{"compound": "Sn_Ga with added H near the a-HfO2/a-InGa3Zn2O8 interface", "system": "1.4 Å into the a-InGa3Zn2O8 from interface 1", "method": "HSE06 hybrid DFT", "remark": "one site in one model; includes a wider rearrangement of the stack; the passivant doesn't stay bonded at the defect; binding against interstitial H probably comes from the glass's unlike sites, not an attraction; not checked against measurements", "binding energy (positive if bound) relative to interstitial H 4.9 Å into the amorphous InGa3Zn2O8 (Fermi level at mid-gap of amorphous InGa3Zn2O8) [eV]": 0.40}